DFT results

α-zirconium nitride bromide was studied in HSE06+D3, where its calculated electronic band gap equals 2.91 eV. Within DD-r2SCANH with spin-orbit coupling, Cs2GeI4 (I4/mmm) is found to have a calculated electronic band gap of 1.41 eV. Within r2SCAN, the (110) surface of ZrNb (Pm-3m) is found to have a work function Φ of 4.10 eV. La2HfSe5 (lanthanum hafnium selenide) (Pnma) was studied in r2SCAN, where its optical dielectric constant calculated with r2SCAN equals 9.32.